DFT results

crystal; symmetry; theory; formation energy per atom [eV atom⁻¹]
AgBiP2S6; P-1; DFT (r2SCAN); -0.3
cubic Ni2HfGa; Fm-3m; revPBE+D3; -0.6